{"formula": "cubic MoNi", "sg": "Pm-3m", "xc": "GGA-PBE", "remark": "doubtful", "mean Fermi velocity [10⁵ m/s]": 3.167}